First-principles data

When the gas-phase reaction GaH2(OEt) → GaH + EtOH is calculated with ωB97M-V//PBE0-D3(BJ) (remark: not checked against measurements), the Δ‡H at 298 K (one step) is 234.9 kJ mol⁻¹, the ΔG^‡ for one step at 298 K, 1 bar is 233 kJ mol⁻¹, the ΔG^‡ for one step at 500 K, 1 bar is 233 kJ mol⁻¹ and the ΔG^‡ for one step at 700 K, 1 bar is 233 kJ mol⁻¹.
When the gas-phase protolysis Rh(CH2CHCH2)3 + HCl → Rh(CH2CHCH2)2Cl + CH3CHCH2 is calculated with PBE0-D3(BJ)//ωB97X-D3(BJ) (remark: the same calculation in ωB97M-V missed its lab check on activation energies), the ΔH‡(298 K) relative to separated reactants on the singlet surface is 24.1 kJ mol⁻¹.